Simulation summary

Formula, Space group, System, Functional, Remark, Result
UIr3, Pm-3m, "(111) surface, 6.9 Å film", DFT-r2SCAN, -, vacuum work function 4.24 eV
K2PbSeTe, P21/m, -, DFT-HSE06, -, volume 41.8 Å3/atom
Fr2PdSe2, Immm, "Cl-on-Se substitution, 1 out of 14", DFT-r2SCAN, -, substitution energy -0.32 eV
SeSn4Te7Zn4, Cm, -, rev-vdW-DF2, -, SnZnSe2–SnZnTe2 mixing energy (Pmn21 endmembers as reference) 4.468 meV/atom
F4Zr(001) surface, P21/c, film thickness 7.7 Å, DFT-PBEsol, -, γ_surf 0.53 J/m^2
CoIr5Rh4(110) surface, P4/mmm, film thickness 7.6 Å, DFT-HSE06, doubtful, vacuum work function 5.19 eV
NiPRh(10-10) surface, P-62m, film thickness 10.2 Å, DFT-HSE06, -, vacuum work function 4.95 eV
Be2Ge2PSb3, C2, -, DFT-r2SCAN, -, crystal density 5.001 g/cm3; average distance from each atom to its closest neighbor 2.330 Å; lattice constant a 12.75 Å; b lattice parameter 5.712 Å; lattice parameter c 5.699 Å; angle between the a and c axes of the conventional cell 116.5 deg
BrCl3CsH2Rb, C2, -, DFT-PBEsol, -, static dielectric constant ε0 7.7
GaNb6Pt, I4/mmm, -, DFT-r2SCAN, -, formation energy -0.27 eV per atom
AsGa6In2Se7, P1, near configuration, r2SCAN+D3(BJ), -, lattice constant a 7.690 Å; b lattice parameter 7.709 Å; lattice parameter c 16.16 Å; minimum distance between the two arsenic atoms 2.835 Å
Ba2Pt3ZnSi4, P-4m2, "neutral Si interstitial, 30-atom cell", DFT-r2SCAN, -, "near-Fermi-level density of states (DOS, window half-width ≈ 0.4 eV) 0.392 states/eV per atom"
HfO8Sn2V, Immm, -, vdW-DF2, -, formation energy -2.51 eV per atom
Fe2VW, -, "(110)-oriented film, ca. 8 Å thick, outermost iron exchanged for ruthenium", DFT-r2SCAN, -, "near-Fermi-level density of states (DOS, window half-width ≈ 0.2 eV) 0.727 states/eV per atom"
gamma-CMo, -, "Gd-on-Mo substitution, 1 out of 18", DFT-HSE06, -, "near-Fermi-level density of states (DOS, window half-width ≈ 0.4 eV) 0.241 states/eV per atom; spin polarization around the Fermi energy -5.50 %; total magnetic moment per cell 8.208 μB; maximum atom-resolved spin moment 6.984 μB"
AuBiPdPt, F-43m, "neutral Bi vacancy, 32 atoms per supercell, pure elements as reference", DFT-PBEsol, doubtful, energy of formation 1.36 eV
Zn3V2O8, Cmce, "Zr substituting for V, 1 in 4", DFT-r2SCAN, doubtful, total magnetic moment per cell 0.981 μB
Bi6O12Te, R-3, "Zr-on-Bi substitution, 1 out of 12", DFT-r2SCAN, -, total magnetic moment per cell 1 μB; maximum atom-resolved spin moment 0.160 μB
Hf2TaSi2, -, "(100) film, about 14 Å thick (on the ordered crystal's own axes), with Ti for the outermost Hf", DFT-PBEsol, -, average distance from each atom to its closest neighbor 2.546 Å; geometric thickness (center to center of the outermost atoms) 12.03 Å; first-neighbor distance from a substitutional site to the film's host atoms 2.550 Å
Ga2Pt2ScSr(10-10) surface, P-3m1, film thickness 11.4 Å, N12, -, "near-Fermi-level density of states (DOS, window half-width ≈ 0.2 eV) 0.687 states/eV per atom"
NiCu, I41/amd, "(001) surface, 5.2 Å film", EAM (force field), -, γ_surf 2.71 J/m^2
S8TaW3, Imm2, "As-on-S substitution (site 4 of 4), 1 out of 16", rev-vdW-DF2, -, "near-Fermi-level density of states (DOS, window half-width ≈ 0.4 eV) 0.279 states/eV per atom"
Co2Ni, -, "(001)-oriented film, approximately 10 Å thick, {100} in cubic notation, with iron replacing the outermost cobalt", DFT-r2SCAN, doubtful, spin polarization around the Fermi energy -70.82 %
GeLaTi(100) surface, P4/nmm, film thickness 6.2 Å, DFT-r2SCAN, doubtful, vacuum work function 3.30 eV
SrGaSi, P-6m2, "Zn substituting for Ga, 1 in 8", DFT-r2SCAN, -, "near-Fermi-level density of states (DOS, window half-width ≈ 0.4 eV) 0.319 states/eV per atom"
Pt2Se10Sn2Ta, P-3m1, "neutral Sn-on-Pt antisite, 45-site supercell", r2SCAN+D3(BJ), -, average outward breathing displacement of the defect's nearest neighbours 0.166 Å; largest host-atom relaxation distance 0.199 Å
Sc3HfCu2, P4/mmm, "(110) surface, 9.0 Å film", vdW-DF, -, vacuum work function 2.84 eV
BaCuSn2(001) surface, Cmcm, film thickness 9.2 Å, DFT (LDA), -, "near-Fermi-level density of states (DOS, window half-width ≈ 0.2 eV) 0.587 states/eV per atom"
BCoNi2(110) surface, Cmcm, film thickness 7.8 Å, DFT-HSE06, doubtful: it includes the strain energy of another functional's geometry, γ_surf 2.41 J/m^2
NP5W6, P-62m, -, DFT-r2SCAN, -, crystal density 12.75 g/cm3; average distance from each atom to its closest neighbor 2.379 Å; lattice constant a 5.515 Å; lattice parameter c 6.290 Å; average nearest-neighbor distance around N (CN = 6) 2.338 Å; average nearest-neighbor distance around P (CN = 6) 2.437 Å
In2AlAs2Sb, Cm, -, DFT-HSE06, -, calculated VBM–CBM gap 0.74 eV
Ca2InZn2, P4/mbm, "Ag-on-In substitution, 1 out of 6", MACE-MPA-0 (machine-learned potential), -, substitution energy 0.45 eV